Computed values

At the r²SCAN level, the (111) surface of Ba2TmNbO6 (Fm-3m) (ending in half a plane of Tm over BaO3) (remark: 4f levels left out) shows an E$_{CBM}$ − E$_{SS}$ (lowest unoccupied surface state) of 1.51 eV and an average surface stress (f$_{xx}$ + f$_{yy}$)/2 (positive in tension) of 0.0 N/m.
According to HSE, the GeAsSe(001) surface (Pnna, no. 52) (2 Se termination above 2 As, from the bulk band edges) has an ionization potential (IP) of 6.05 eV.
At the r²SCAN level, a small hole polaron in wurtz-stannite Cu$_2$MgSiSe$_4$ (remark: no self-trapped carrier was found) shows an E$_{trap}$ of 0.00 eV.
According to r2SCAN with HSE06 band edges, a magnesium-on-copper substitution ($\mathrm{Mg_{Cu}}$) in Tb$_3$CuSiSe$_7$ (P6$_3$, no. 173) (growth conditions giving the lowest defect formation energy) has a ΔH$_f$ (E$_F$ = E$_{VBM}$ + E$_g$/2) of 0.79 eV.
At the r2SCAN+rVV10 with HSE06 band edges level, O vacancy in WOBr4 (I4) (remark: further charges may be stable) shows a ZPL energy for hole capture by the +1 charge state of 1.23 eV, a relaxation energy for hole capture in charge state +1 of 0.15 eV, an E$_{em}$ (radiative h⁺ capture, initial charge +1) of 1.08 eV and an emission FWHM at room temperature for hole capture in charge state +1 of 0.21 eV.
At the r²SCAN level, the Ru$_2$Si(001) surface (Pnma, no. 62) (Ru termination above Si) shows a work function φ of 4.62 eV.
At the r²SCAN level, the body-centered cubic V(211) surface (V termination above V) shows a V surface-atom displacement along the outward normal, referenced to the slab center of -0.20 Å.
At the r2SCAN+rVV10 with HSE06 band edges level, a barium vacancy ($\mathrm{V_{Ba}}$) in Ba$_4$O$_3$ (P$\bar{4}$3m, no. 215) (remark: further charges may be stable) shows an unpaired electron count at charge -1 of 1 and an unpaired electron count at charge -2 of 0.00.
According to r2SCAN+rVV10, the Ba$_4$TiP$_4$(210) surface (P$\bar{4}$3n, no. 218) (P (out of Ba$_5$P$_2$) termination above Ba, P, Ba$_2$P (out of Ba$_5$P), Ti, 4 Ba (out of Ba$_5$P) and P, from the bulk band edges) has a CBM depth below vacuum of 2.08 eV.
According to HSE, a random solid solution of W$_{0.75}$Mo$_{0.25}$Se$_2$ (P6$_3$/mmc, no. 194) has a theoretical band gap E$_g$ of 1.47 eV.
At the r2SCAN+rVV10 level, the (101) surface of Rb2AgCl3 (Pnma) (ending in Rb over Cl, Cl and Cl) shows a Rb surface-atom displacement along the outward normal, referenced to the slab center of -0.33 Å.
At the r²SCAN level, the Sc$_4$IrCu$_2$Al(01$\bar{1}$2) surface (R$\bar{3}$m, no. 166) (Cu termination above Sc) shows a Cu surface-atom displacement along the outward normal, referenced to the slab center of -0.38 Å.
At the r²SCAN level, the EuBi$_2$S$_4$(101) surface (Pnma, no. 62) (2 S termination above Bi and Eu) shows a sphere-integrated magnetic moment of the topmost europium atoms of 6.63 μ_B.
At the r2SCAN+U level, the beta-RbMnCl$_3$·2H$_2$O(011) surface (Rb termination above Cl, from the bulk band edges) shows an ionization potential (IP) of 6.19 eV.
According to r2SCAN+rVV10 with HSE06 band edges, a selenium vacancy ($\mathrm{V_{Se}}$) in Bi$_2$GeSe$_4$ (R$\bar{3}$m, no. 166) (Wyckoff 6c, x = 0, y = 0, z = 0.13, in the chemical potential limit that most favors the defect) (remark: further charges may be stable) has a formation energy at the VBM for charge state +2 of 0.06 eV and a formation energy at the VBM for charge state 0 of 1.40 eV.
At the HSE level, Ca on Al's site next to N on O's site in alpha-Al2O3 (R-3c) shows a total magnetic moment in charge state 0 of 0 μ_B, a total magnetic moment in charge state -1 of 1 μ_B and a total magnetic moment in charge state -2 of 0 μ_B.